With DFT (r2SCAN), we obtain for an O atom (bonded to 3 In and 1 Ga at 1.83 to 2.55 Å) in amorphous In-Ga oxide (In:Ga = 3:1) (defect-free, quenched sample 1) (remark: such values missed their lab check; a learned potential made the glass) a ¹⁷O quadrupolar coupling constant C_Q of 2.08 MHz and an EFG tensor asymmetry of 0.64.